With r2SCAN meta-GGA, we obtain for Th2N2Se (No. 164) a magnetic moment per atom of 0.00 Bohr magnetons per atom.
With HSE06 hybrid DFT, we obtain for thortveitite-type indium pyrosilicate a magnetic moment per atom of 0.00 Bohr magnetons per atom.
Calculations on CaCrSi4O10 (P4/ncc) with r²SCAN+U (remark: the magnetic order is undecided) yield a magnetic moment per atom of 0.00 Bohr magnetons per atom.
Calculations on alpha-GeSe (Pnma) with vdW-DF3-opt2 yield a magnetic moment per atom of 0.00 Bohr magnetons per atom.
With r2SCAN meta-GGA, we obtain for K3BaNb4O12 (Im-3m) a magnetic moment per atom of 0.00 Bohr magnetons per atom.
With HSEsol, we obtain for α-NaFeO2-type HfSrN2 a magnetic moment per atom of 0.00 Bohr magnetons per atom.
Calculations on Sr2Au3In4 (P-62m) with r2SCAN meta-GGA yield a magnetic moment per atom of 0.00 Bohr magnetons per atom.
With r2SCAN meta-GGA, we obtain for CdMgTeSe (No. 160) a magnetic moment per atom of 0.00 Bohr magnetons per atom.
With r2SCAN meta-GGA, we obtain for K3TbF6 (P21/c) (remark: 4f moments left out) a magnetic moment per atom of 0.00 Bohr magnetons per atom.
With DFT (PBEsol), we obtain for InAg6Mg2 (No. 136) a magnetic moment per atom of 0.00 Bohr magnetons per atom.
With r²SCAN+U, we obtain for Mg30ZnNiO32 (P4/mmm) (remark: the magnetic order is undecided) a magnetic moment per atom of 0.03 Bohr magnetons per atom.
Calculations on stannic selenide (No. 227) with r2SCAN meta-GGA yield a magnetic moment per atom of 0.00 Bohr magnetons per atom.
Calculations on Ca4Cu (Cmcm) with DFT (PBEsol) yield a magnetic moment per atom of 0.00 Bohr magnetons per atom.
With r2SCAN meta-GGA, we obtain for Mn2Tl3F7 (No. 139) a magnetic moment per atom of 0.00 Bohr magnetons per atom.
Calculations on K3Hg11 (Immm) with r2SCAN meta-GGA yield a magnetic moment per atom of 0.00 Bohr magnetons per atom.
With r²SCAN+rVV10, we obtain for NaYMo2O8 (I-4) a magnetic moment per atom of 0.00 Bohr magnetons per atom.